DFT results

At the r2SCAN meta-GGA level, F segregant at the Ti-terminated Al(111)/TiN(111) coincidence interface (solute coverage 1 atom per 0.90 nm², 13:12 coincidence cell, 16.1° rotation, TiN strained -1.7% and -1.7%) (remark: not checked against measurements; an idealized interface, with no sites tried inside the TiN) shows a segregation energy from its most stable form, off the lattice sites beside an empty Al site, in bulk Al (negative if bound) (most stable site) of -0.79 eV.